Q: What does r2SCAN+rVV10 give for a surface Ir atom (bonded to 9 Ir, and to C and Ir of the adsorbate; 0.2 Å above the adsorbate-free surface's top heavy atom) beside intact adsorbed (1,5-cyclooctadiene)(ethylcyclopentadienyl)iridium on bare Ir(111) (coverage 0.63 per nm²) (remark: partly dissociated, with a bond stretched by over 18%)?
A: The shortest bond length Ir-Ir is 2.72 Å, the longest bond length Ir-Ir is 2.87 Å, the bond length Ir-C (to the adsorbate) is 2.14 Å and the bond length Ir-Ir (to the adsorbate) is 2.89 Å.